First-principles data

| compound | case | theory | remark | result |
|---|---|---|---|---|
| RuCpEt(CO)2 adsorbed on Si0.5Ge0.5(100)-(2×1), with one H on each dimer atom | coverage 0.82 per nm², intact | r2SCAN+rVV10 | one random arrangement of the alloy | minimum non-bonding separation of adsorbate Ru from surface H 3.17 Å |
| Ru(EtCp)2 adsorbed on amorphous InGaZnO4 with 6.9 OH per nm² | adsorbed without dissociation, 0.86/nm² | r2SCAN+rVV10 | one small patch, and a learned potential made the glass; the surface is metastable, as it has a lower form | minimum non-bonding separation of adsorbate Ru from surface H 2.60 Å; largest change in Ru-C bond length on adsorption 0.028 Å; largest change in C-C bond length on adsorption 0.010 Å |
| RuCp2 adsorbed on Ge(100)-(2×1), with one OH and one H on each dimer, and every OH on the same side of the row | adsorbed without dissociation, 0.78/nm² | r2SCAN+rVV10 | - | minimum non-bonding separation of adsorbate Ru from surface H 2.53 Å; largest change in Ru-C bond length on adsorption 0.015 Å |
| (2,4-dimethylpentadienyl)(ethylcyclopentadienyl)ruthenium adsorbed on TiN(111), with a full layer of O in the places of the next N, and H on one O in three | adsorbed without dissociation, 1.08/nm² | r2SCAN+rVV10 | an idealized termination | minimum non-bonding separation of adsorbate Ru from surface H 2.65 Å; largest change in Ru-C bond length on adsorption -0.039 Å |